Calculated properties

Crystal & Case & Theory & Remark & Result \\
\hline
(2×1)-reconstructed Si(100) surface with each dimer atom capped by a single Cl & etch step (*Si)2(*SiCl)SiCl + CF2(g) → (*Si)(*SiCl)SiCl-CF2-*Si (CF2 inserting into the Si-Si back bond), 1.18 nm² cell & r2SCAN+rVV10 & not checked against measurements & pre-reaction adsorption energy (negative = favorable) -0.11 eV; reaction energy from separated reactants to product -1.50 eV \\
amorphous SiO2 with 1.4 free OH per nm² & ligand transfer O* + NbCl5 → O-NbCl4* + Cl*, which hands Cl to a top Si atom (originally bonded to 4 O), 1.45 nm² cell & ωB97M-V//r2SCAN+rVV10 & not checked against measurements; one patch of a glass that a learned potential made; the site is in a strained three-membered ring; the surface is metastable, as it has a lower form & pre-reaction adsorption energy, negative for a bound state -1.03 eV; reaction energy from the separated reactants to the product -1.83 eV \\